With r²SCAN+D3(BJ)-ATM, we obtain for rock salt potassium fluoride (under uniaxial strain of +2% in the [001] direction) a strain energy Es of 1.650 meV atom⁻¹ and a uniaxial stress σ (positive in tension) of 1.368 GPa.